{"formula": "bare (001) surface of monoclinic HfO2", "case": "surface Hf atom (bonded to 4 O, and to C of the adsorbate; 0.8 Å below the adsorbate-free surface's top heavy atom) beside reacted AlMe3 (split into C2H6Al (on Hf and O) and CH3 (on Hf)), at a coverage of 0.95/nm²", "xc": "r2SCAN on r2SCAN+rVV10 geometries", "remark": "the surface is metastable, as it has a lower form; other products may be lower", "net Bader charge of the hafnium atom in the ground state [e]": 2.50, "Hf Bader charge (core-hole state, incl. hole charge) [e]": 2.59}